Calculated properties

When HfCo (space group Immm) is calculated with DFT-r2SCAN, the largest spin magnetic moment in an atom-centered sphere is 1.11 μ_B.
Experiment gives MnWO4 (P2/c) an ordered moment of 4.42 μB (for Mn). We ran r²SCAN+U on MnWO4 (space group P2/c) and found that its largest spin magnetic moment in an atom-centered sphere is 4.18 μ_B.
When Ca2MnVO6 (space group P-1) is calculated with r²SCAN+U, the largest spin magnetic moment in an atom-centered sphere is 3.26 μ_B and the energy of the most stable non-altermagnetic spin configuration with respect to the most stable altermagnetic one is -6.4 meV per magnetic atom.
We ran DFT-r2SCAN on Y3BiRu4O14 (space group R-3m) and found that its largest spin magnetic moment in an atom-centered sphere is 1.18 μ_B.
We ran r²SCAN+rVV10 on K2PuSe3 (space group C2/m) and found that its largest spin magnetic moment in an atom-centered sphere is 4.23 μ_B.
We ran DFT-r2SCAN on Cr2PtN (space group Pmmn) and found that its largest spin magnetic moment in an atom-centered sphere is 2.41 μ_B.
When Fe2GaO4 (space group C2/c) is calculated with r²SCAN+U, the largest spin magnetic moment in an atom-centered sphere is 3.99 μ_B and the energy of the most stable non-altermagnetic spin configuration with respect to the most stable altermagnetic one is -10 meV per magnetic atom.
We ran DFT-r2SCAN on Sr2PdRhO6 (space group C2/m) and found that its largest spin magnetic moment in an atom-centered sphere is 0.61 μ_B.